r2SCAN+rVV10 run on surface formed by adsorbing HCl on bare Cu2O(111) at an areal density of 2.4 nm⁻², cell area 1.24 nm² (remark: a rebuilt layer, which a real surface needn't reach) finished: number of broken back bonds per cell = 13
r2SCAN on r2SCAN+rVV10 geometries run on bare zinc-blende ZnS(110), C atom (bonded to 2 O and C) of intact adsorbed acetic acid, coverage 0.82 per nm² finished: ground-state partial charge on C from Bader analysis = 1.62 e
r2SCAN+rVV10 run on tin-doped ZrO2, monoclinic P21/c polymorph, 6.25% cation-site doping, epitaxial constraint: polar phase (001), biaxial strain -2%, orientation of lowest energy for this phase, 1 SQS, Zr30Sn2O64 finished: mass density = 6.095 g/cc, effective infrared-active mode frequency = 365 1/cm
optB88-vdW//rev-vdW-DF2 run on surface reaction CH2CH* → C2H2* + H* over θ-CuAl2(101) (Al/Cu termination) (remark: not checked against measurements) finished: reaction energy with each species adsorbed separately = 0.17 eV
LAK ΔSCF on r2SCAN geometries run on amorphous InGaZnO_x (In/Ga/Zn molar ratio 1/1/2), nearest metal to an H on metal at an O vacancy holding two H (charge 0) (remark: not checked against measurements; a learned potential made the glass; some sites include a lasting rearrangement of the glass) finished: highest zinc 2p binding-energy shift among the 7 sites occupied by zinc, with that element's mean in the defect-free film taken as zero = 0.44 eV, 1σ width of the Zn 2p core-level shift (CLS) distribution for the 7 sites where that species is Zn = 0.38 eV
r2SCAN+rVV10 run on V/N co-substituted tetragonal HfO2 of space group P42/nmc, with V on 12.5% of cation sites and N on 6.25% of anion sites, cell and ions relaxed to zero stress, single Hf28V4O60N4 SQS cell (remark: not checked against measurements; the tetragonal cell is distorted, and is tetragonal only on average) finished: ε∞ (mean) = 5.17
rev-vdW-DF2 run on bilayer of GaSe-type Ga2SeTe (Se-Ga-Ga-Te from the bottom) on ZrSe2 midway between AbC AbbA and AbC BccB stacking, stacking listed bottom to top, anions in uppercase, layers strained to a common in-plane lattice constant (remark: not checked against measurements; rough, as the gap is nearly or fully closed; sensitive to the choice of valence shells) finished: energy relative to AbC AbbA stacking = 28.68 meV per unit cell, van der Waals gap (distance between facing atomic planes) = 3.220 Å
DFT-r2SCAN run on a-InGaZnO4, O atom (bonded to 1 In, 1 Ga and 1 Zn; 2.80 Å from the defect) at an O vacancy with one H 2.6 Å away (charge -1; as H on metal; the missing O was bonded to 1 In, 1 Ga and 1 Zn; the metals nearest to the vacant site are In at 1.5 Å, Ga at 1.6 Å, Ga at 2.6 Å, Ga at 3.5 Å and Ga at 3.6 Å) (remark: such values missed their lab check; a learned potential made the glass; the structure isn't a minimum in HSE06; metals trap two of the electrons, and in HSE06 such forms are almost never as stable as charge +1; the sign means little, as η is near 1) finished: NQCC C_Q for ¹⁷O = 4.11 MHz, electric-field-gradient (EFG) asymmetry η = 0.98
optB88-vdW//rev-vdW-DF2 run on bond scission in AlH(CH3)2* to give AlH(CH3)* and CH3* on Al-terminated Al3Ta(110) with a pre-existing Ta adlayer of 17.9 atoms per nm², A = 1.4 nm² (remark: the same calculation in rev-vdW-DF2 missed its lab check on clean surfaces' barriers; an adsorbed state may be short-lived; the barrier may be too high, as the path starts above the reactants' lowest state; further bonds break past the saddle) finished: reverse activation barrier from the separately adsorbed products = 0.89 eV
LAK on r2SCAN geometries run on amorphous In-Ga-Zn oxide (In:Ga:Zn = 2:1:2), Zn atom (bonded to 4 O at 1.90 to 2.10 Å), defect-free, quenched sample 5 (remark: such values missed their lab check; a learned potential made the glass) finished: electric quadrupole interaction constant C_Q(⁶⁷Zn) = 21.9 MHz
r2SCAN+rVV10 run on Mg and Ge co-doped wurtzite GaN (16.7% and 16.7% of cation sites, respectively), zero stress, single Ga32Mg8Ge8N48 SQS, lowest-energy unconstrained switching path found, 48 f.u. reversed (remark: not checked against measurements) finished: polarisation switching barrier = 106.4 meV per formula unit
r2SCAN-D4/SMD//B3LYP-D4 run on the aqueous cleavage of the Ge-O bond of GeF3-OSiH3 (a cluster model of SiGe's oxide) by acid hydrolysis with H3O⁺, 3 further explicit waters, etchant at 1 mol/L, associative path (remark: this method missed its lab check; the change with temperature is unreliable) finished: log10 k (Eyring, per bond, k in s⁻¹, 80 °C, 1 M etchant) = 5.3, log10 k (Eyring, per bond, k in s⁻¹, 160 °C, 1 M etchant) = 4.9